DFT results

| Compound | Symmetry | System | Theory | Remark | Result |
|---|---|---|---|---|---|
| RhCu3Al6 | P3m1 | (11-20) surface, 6.2 Å film | r²SCAN | - | specific surface energy 1.43 J m⁻² |
| UPTe | I4/mmm, no. 139 | neutral antisite phosphorus on the tellurium sublattice, cell size N_atoms = 30 | GGA-PBEsol | - | density of states within about 0.4 eV of the Fermi energy 1.938 states/eV per atom; near-E_F spin polarization 60.67 %; total magnetization of the cell 14.22 μB; maximum spin magnetic moment on a single atom 1.319 μB |
| Hf3TiO8 | P-43m | neutral O interstitial, 24-atom cell, from the pure elements | LAK | doubtful: it includes the strain energy of another functional's geometry | formation energy E_f 2.60 eV |
| Ni8AgCu4Sn3 | Pmmm, no. 47 | substitutional manganese on the nickel site (next to 2 Ag, 4 Cu, 4 Ni and 2 Sn), 1 out of 16 | r²SCAN | - | substitutional energy 0.00 eV |
| SrCaSe2S2 | Pnc2 | - | WC | doubtful: it includes the strain energy of another functional's geometry | ΔE_mix vs. P4/nbm SrCaSe4 and P4/nbm SrCaS4 14.62 meV atom⁻¹ |
| CaMgAgGa(110) surface | F-43m, no. 216 | slab thickness = 9.8 Å | vdW-DF3-opt2 | - | work function φ 3.36 eV |
| NaPb2O6I | P21/c | P substituting for O (site 1 of 3), 1 in 24 | LDA | - | total magnetization of the cell 1 μB; maximum spin magnetic moment on a single atom 0.515 μB |
| CuSbS | Pnma | (010) surface, 5.9 Å film | PBEsol+D3(BJ) | doubtful: it includes the strain energy of another functional's geometry | specific surface energy 0.74 J m⁻² |
| Ti2Te3(010) surface | C2/m, no. 12 | slab thickness = 3.7 Å | HSE12s | doubtful: it includes the strain energy of another functional's geometry | specific surface energy 0.33 J m⁻² |
| Na2Li2IrO4 | C2/m | neutral O vacancy (3-fold site), 27-atom cell | LDA | - | total magnetization of the cell 2.995 μB; maximum spin magnetic moment on a single atom 0.607 μB |
| fluorite americium dioxide | - | neutral vacancy on the oxygen sublattice, cell size N_atoms = 24 | mBEEF | doubtful | density of states within about 0.4 eV of the Fermi energy 0.892 states/eV per atom; near-E_F spin polarization 100 % |
| ordered CdS0.75Te0.25 | Pm, no. 6 | - | DD-RSH-CAM | - | calculated largest energy gap near the Fermi level 1.591 eV; calculated highest occupied to lowest unoccupied eigenvalue gap 1.591 eV |
| Y4Ir2Pd | R-3m | Zr substituting for Y (7-fold site), 1 in 16 | TM | - | density of states within about 0.4 eV of the Fermi energy 0.551 states/eV per atom |
| PtAu(100) surface | Cmmm, no. 65 | slab thickness = 5.6 Å | GGA-PBEsol | - | work function φ 5.15 eV |
| rubidium calcium chloride (RbCaCl3) | I4/mcm, no. 140 | - | HSE06 | - | calculated smallest direct gap 6.639 eV |
| Ge9Si2C | P3m1, no. 156 | neutral vacancy on the germanium sublattice (site 7 of 9), cell size N_atoms = 48 | HSE06 | - | density of states within about 0.4 eV of the Fermi energy 0.079 states/eV per atom |
| Sr2PtPd3Ga4 | P-4m2, no. 115 | substitutional lead on the gallium site (site 1 of 3), 1 out of 16 | r²SCAN+SOC | doubtful: it includes the strain energy of another functional's geometry | substitutional energy 0.67 eV |
| Sn2S3Te | - | neutral Te vacancy in a sheet, 36-atom cell | r²SCAN | - | thickness excluding van der Waals radii 3.876 angstrom; average outward breathing displacement of the defect's nearest neighbours 0.288 angstrom; max. displacement of host atoms 0.349 angstrom |
| Pd5Au2Zn2 | C2/m, no. 12 | neutral vacancy on the palladium sublattice (next to 3 Au, 6 Pd and 3 Zn), 36-atom cell, μ_i = μ_i(pure element) | optPBE-vdW | doubtful: it includes the strain energy of another functional's geometry | formation energy E_f 1.00 eV |
| B2 PdCu | - | substitutional magnesium on the copper site, 1 out of 16 | r²SCAN | - | substitutional energy -1.61 eV |
| Ra2LuSbO6 | Fm-3m, no. 225 | - | GGA-PBEsol | - | single-crystal elastic constant C44 85.01 GPa; Poisson's ratio (Voigt–Reuss–Hill average) 0.242 |
| Y5Zn2Bi | I4/mcm | Li substituting for Zn, 1 in 8 | BEEF-vdW | doubtful: it includes the strain energy of another functional's geometry | substitutional energy 1.22 eV |
| SrCu2O3 | Cmmm | Br substituting for O (6-fold site), 1 in 18 | HISS | - | density of states within about 0.4 eV of the Fermi energy 0.242 states/eV per atom |
| MgCdZn4Te6 | P3m1, no. 156 | neutral vacancy on the tellurium sublattice (site 1 of 6), 48-atom cell, μ_i = μ_i(pure element) | optB86b-vdW | doubtful: it includes the strain energy of another functional's geometry | formation energy E_f 2.03 eV |